Compound	Space group	System	Functional	V/N [Å³/atom]
YSc5Al4	P4/mmm	-	DFT-HSE06	21
HfSn3S3Se5	#156	+1% [11-20] uniaxial strain	HSE06+D3(BJ)	24